Calculated properties

WMoS2Se2 in Pm by PET-OMAD-S+D3(BJ) (machine-learned potential) -> energy of formation -0.84 eV/atom
zincblende aluminium phosphide by DFT (PBE) -> energy of formation -0.64 eV/atom; vs expt.: formation enthalpy -0.865 eV/atom (zinc blende, 298 K)